First-principles data

Task: estimate the r²SCAN result for Si: silicon with 1 C, 1 O and 2 Si added, structure e57003.
Answer: energy relative to the initial configuration -1.29 eV

Q: What does our DFT code (r²SCAN) give for diamond (C), doped with 10^18.5 cm⁻³ B, grown at 1500 °C?
A: The log10 hole carrier concentration (cm-3) is 17.26, the acceptor binding energy is 0.244 eV, the log10 of the solubility limit in cm⁻³ is 20.04 and the thermodynamic supersaturation is -1.08 eV.

Q: What does r²SCAN+rVV10 give for hexagonal LaZn₃P₃ (space group P6₃/mmc)?
A: The mass per unit volume is 5.02 g/cm^3, the energy relative to competing phases is 15 meV atom⁻¹ and the atomization energy per atom is 3.59 eV atom⁻¹.

Task: estimate the r²SCAN with spin-orbit coupling, ΔSCF scaled to measurement result for rhombohedral BaHf(BO₃)₂ (space group R3̄) (ion: Bi3+, site: Hf).
Answer: Bi³⁺ ¹S_0 → ³P_1 absorption energy 4.25 eV

Q: What does HSE06 give for orthorhombic Ba₂OI₂ (space group Ibam)?
A: The theoretical energy gap is 4.0 eV.

Task: estimate the HSE06 result for PbThSe3 (space group Pnma).
Answer: theoretical min. direct gap 1.98 eV

Task: estimate the DFT code (PBEsol) result for HfO2: polar orthorhombic HfO2 with 1 H added, in charge state +1, structure ba88db.
Answer: energy relative to the initial configuration -0.55 eV

Task: estimate the VASP (PBEsol, Makov-Payne) result for Al₄₂In₆N₄₈:C.
Answer: (+/−) transition level depth 0.531 eV and U value of the defect 0.943 eV

Q: What does VASP (PBEsol with hybrid band edges) give for WS₂ grown at 1100 °C (anion share 0.8) with Nb at a doping level of 10^17.6 cm⁻³ (remark: in holes, at the solubility limit)?
A: The log10 of the maximum achievable doping in cm⁻³ is 20.50.

Task: estimate the RPBE result for a (112)-oriented surface of tetragonal UIr₂Si₂ (space group P4/nmm).
Answer: RPBE adsorption energy of O -1.20 eV

Q: What does r²SCAN give for rhombohedral Li₃Sr₃Al₂P₂ (space group R3m)?
A: The magnetic moment is 0.1 Bohr magnetons per atom.

Task: estimate the r²SCAN result for NpAu2In (space group Fm-3m).
Answer: V/N 22 Å³ per atom

Q: What does r²SCAN give for hexagonal Ca₂IrGaC₆ (space group P6̄m2)?
A: The theoretical energy gap is 0.0 eV.

Q: What does r²SCAN+rVV10 give for a (310)-oriented surface of tetragonal TlBePS₄ (space group I4̄) (remark: perhaps lowered by a distortion)?
A: The surface energy σ is 0.3 J/m^2.

Task: estimate the r²SCAN result for orthorhombic Pr₂Rh₃Ge₅ (space group Ibam).
Answer: mass per unit volume 8.55 g/cm^3, energy relative to competing phases -18 meV atom⁻¹ and total DOS at the Fermi energy 0.43 per eV per atom

Task: estimate the DFT code (PBE) result for La on 3-plane BeSe on Si(110).
Answer: electron Schottky barrier 0.463 eV, separation work 1.30 J/m^2 and FLP factor S 0.33